| formula | system | theory | remark | ¹⁷O quadrupole coupling C_Q (eQV_zz/h) [MHz] |
|---|---|---|---|---|
| amorphous InGaZnO4 generated with a cooling rate of 270 K/ps | O atom (bonded to 2 In, 1 Ga and 1 Zn; 3.92 Å from the defect) at interstitial H (charge -1; as a hydroxyl; nearest metals Ga at 2.2 Å, Ga at 2.3 Å, Ga at 2.6 Å, Zn at 2.7 Å and Ga at 2.8 Å) | LAK on r2SCAN geometries | such values missed their lab check; a learned potential made the glass; metals trap two of the electrons, and in HSE06 such forms are almost never as stable as charge +1; includes a lasting rearrangement of the glass | -1.86 |